DFT results

Compound  System  Functional  Interatomic F-In distance in the activated complex (bond made by the reaction) [Å]  Interatomic B-O distance in the activated complex (bond made by the reaction) [Å]  r(B-F) at the TS, bond broken [Å]  Lower bound on the imaginary frequency of the transition state [cm-1]
adsorbate-free In2O3(111) (bixbyite)  ligand transfer O* + BF3 → O-BF2* + F*, which hands F to a top In atom (originally bonded to 5 O), 1.78 nm² surface cell  r2SCAN+rVV10  3.40  1.36  2.46  78